Calculated properties

We ran SevenNet-l3i5 (machine-learned potential) on InGa₃AlP₅ (R3m) and found that its energy of formation is -0.41 eV per atom.